Computed values

[r2SCAN] TiSi2 (titanium disilicide) (#70), (0 1 1) surface, C54 structure, axes b < a < c, 16.7 Å slab, relaxed in the 1×1 cell, cut between atomic planes 2.08 Å apart, with Ti and Si outermost on both sides, for the outermost Si atom (remark: r2SCAN probably overstates the clean faces' magnetism): outward displacement from the ideal bulk position = -0.06 angstrom, lateral atomic relaxation from the bulk-truncated position = 0.16 angstrom, Bader effective charge Q = -0.76 e, nearest Si–Ti separation = 2.506 angstrom
[PBEsol] NiSi2, open step along [11-2] on the (111) surface, fluorite structure, unreconstructed, terrace ending in a whole Si-Ni-Si layer, one layer high, from the vicinal (132) surface with terraces 7.6 Å wide, lowest-energy edge termination in PBEsol at midway chemical potentials, whose least coordinated atom is Si with 5 neighbours, stoichiometric, for the Ni atom with 5 neighbours within 2.80 Å: displacement u_⊥ from the bulk lattice site (normal to the vicinal plane, positive outwards) = -0.18 angstrom, average change from bulk in the lengths of bonds to neighboring atoms = -2.4 %, centre of the occupied d band (ε_d − E_F) = -2.48 eV
[PBEsol] MoSi2 (molybdenum disilicide), [1-10]-oriented step edge on the (110) face, C11b structure, unreconstructed, one layer high, from the vicinal (2 2 -1) surface with terraces 15.6 Å wide, lowest-energy edge termination in PBEsol at midway chemical potentials, whose least coordinated atom is Si with 5 neighbours, with 1 more Si atom per period than the crystal and its terraces would have, for the Mo atom with 9 neighbours within 3.13 Å: displacement u_⊥ from the bulk lattice site (normal to the vicinal plane, positive outwards) = -0.04 angstrom, average change from bulk in the lengths of bonds to neighboring atoms = -0.9 %, centre of the occupied d band (ε_d − E_F) = -2.58 eV
[PBEsol] Ru (P63/mmc), step along [1-210] (that of faces tilted towards (10-10)) on the (10-11) surface, unreconstructed, terrace ending in a close pair of planes, one layer high, from the vicinal (20-21) surface with terraces 8.5 Å wide, lowest-energy edge termination in PBEsol, whose least coordinated atom is Ru with 8 neighbours, for the Ru atom with 9 neighbours within 3.15 Å: displacement u_⊥ from the bulk lattice site (normal to the vicinal plane, positive outwards) = -0.04 angstrom, average change from bulk in the lengths of bonds to neighboring atoms = -0.8 %, centre of the occupied d band (ε_d − E_F) = -2.76 eV